First-principles data

HSEsol gives a Ru dopant on a Ni site (Ru_{Ni}) in LaNiO₃ (R3̄c, #167) (12.5% Ru) (remark: doubtful) a N(E) within ~0.4 eV of E_F of 0.000 states/eV per atom.